formula & space group & theory & result \\
\hline
rhombohedral SrPdGa$_{2}$ & R$\bar{3}$m, No. 166 & r²SCAN & Bader volume averaged over Sr sites 21.0 Å^3; Bader volume averaged over Pd sites 25.3 Å^3; Bader volume averaged over Ga sites 22.1 Å^3 \\
orthorhombic Hf$_{3}$ZrN & Immm, No. 71 & r²SCAN & Bader volume averaged over Hf sites 21.1 Å^3; Bader volume averaged over Zr sites 17.6 Å^3; Bader volume averaged over N sites 11.8 Å^3 \\
monoclinic SrCoTeO$_{5}$ & C2/c, No. 15 & r²SCAN+U & Bader volume averaged over Sr sites 17.0 Å^3; Bader volume averaged over Co sites 11.6 Å^3; Bader volume averaged over Te sites 8.5 Å^3; Bader volume averaged over O sites 14.4 Å^3 \\
monoclinic Zr$_{5}$N$_{2}$ & C2/c, No. 15 & r²SCAN & Bader volume averaged over Zr sites 19.3 Å^3; Bader volume averaged over N sites 12.4 Å^3 \\
Ag4BiSb & F-43m & r²SCAN & Bader volume averaged over Ag sites 18.6 Å^3; Bader volume averaged over Bi sites 26.3 Å^3; Bader volume averaged over Sb sites 26.9 Å^3 \\
monoclinic Na$_{3}$Ca$_{2}$NpS$_{6}$ & C2/m, No. 12 & r²SCAN & Bader volume averaged over Na sites 9.5 Å^3; Bader volume averaged over Ca sites 13.2 Å^3; Bader volume averaged over Np sites 18.1 Å^3; Bader volume averaged over S sites 33.6 Å^3 \\
monoclinic Nb$_{2}$CoSi$_{2}$ & C2/m, No. 12 & r²SCAN & Bader volume averaged over Nb sites 14.4 Å^3; Bader volume averaged over Co sites 12.8 Å^3; Bader volume averaged over Si sites 14.6 Å^3 \\
C6H12Li2O12S2 & P-1 & r²SCAN+rVV10 & Bader volume averaged over Li sites 3.1 Å^3; Bader volume averaged over H sites 2.4 Å^3; Bader volume averaged over C sites 9.7 Å^3; Bader volume averaged over O sites 16.4 Å^3; Bader volume averaged over S sites 5.0 Å^3 \\
Rb2Sc2Bi2S & I4/mmm & r²SCAN+rVV10 & Bader volume averaged over Rb sites 32.1 Å^3; Bader volume averaged over Sc sites 12.5 Å^3; Bader volume averaged over Bi sites 56.1 Å^3; Bader volume averaged over S sites 26.9 Å^3 \\
monoclinic K$_{3}$YAc$_{2}$S$_{6}$ & C2/m, No. 12 & r²SCAN+rVV10 & Bader volume averaged over K sites 21.6 Å^3; Bader volume averaged over Y sites 15.0 Å^3; Bader volume averaged over Ac sites 24.9 Å^3; Bader volume averaged over S sites 36.4 Å^3 \\
monoclinic C$_{7}$H$_{6}$O$_{2}$ & P2$_{1}$/c, No. 14 & r²SCAN+rVV10 & Bader volume averaged over C sites 9.8 Å^3; Bader volume averaged over H sites 5.6 Å^3; Bader volume averaged over O sites 17.2 Å^3 \\
orthorhombic SrIrAl$_{3}$ & Imma, No. 74 & r²SCAN & Bader volume averaged over Sr sites 20.4 Å^3; Bader volume averaged over Ir sites 49.7 Å^3; Bader volume averaged over Al sites 12.3 Å^3 \\
antifluorite Na$_{2}$S & - & r²SCAN & Bader volume averaged over Na sites 10.2 Å^3; Bader volume averaged over S sites 48.3 Å^3 \\
monoclinic Ba$_{4}$Bi$_{6}$Se$_{13}$ & P2$_{1}$/m, No. 11 & r²SCAN+rVV10 & Bader volume averaged over Ba sites 27.2 Å^3; Bader volume averaged over Bi sites 24.6 Å^3; Bader volume averaged over Se sites 34.7 Å^3 \\
Ti6Ga2C & P-62m & r²SCAN & Bader volume averaged over Ti sites 12.4 Å^3; Bader volume averaged over Ga sites 22.0 Å^3; Bader volume averaged over C sites 14.3 Å^3 \\
tetragonal Ca$_{2}$Mn$_{3}$CuGe$_{4}$ & P$\bar{4}$m2, No. 115 & r²SCAN & Bader volume averaged over Ca sites 13.9 Å^3; Bader volume averaged over Mn sites 14.8 Å^3; Bader volume averaged over Cu sites 15.9 Å^3; Bader volume averaged over Ge sites 24.3 Å^3 \\